| Crystal | Symmetry | System | Method | net magnetization [μB per atom] |
|---|---|---|---|---|
| tetragonal Fe₂Pt₃Ni (110) | P4/mmm | thickness t = 7.6 Å | r2SCAN | 1.45 |
| monoclinic BaFeN₃ (010) | C2/m | thickness t = 8.9 Å | PBEsol | 0.04 |
| hexagonal Ru₇Co (112̄0) | P6̄m2 | thickness t = 6.7 Å | r2SCAN | 0.64 |
| DyBiV2O8 | I-4m2 | - | r²SCAN+SOC | 0.41 |